[PBEsol ΔSCF on r2SCAN+rVV10 geometries] bare Rh(111) slab, surface Rh atom (bonded to H and 9 Rh; level with the adsorbate-free surface's top heavy atom; one of 2 alike) beside reacted SiH(NMe2)3 (split into C6H18N3Si (on Rh) and H (on Rh)), areal coverage of 1.01 per square nanometer (remark: its lab check passed, but had no case like this; other products may be lower): Rh 3d5/2 XPS peak position on a Fermi-referenced binding-energy scale calibrated with one measured line = 306.74 eV, Rh 3d5/2 binding energy shift relative to the substrate peak = -0.48 eV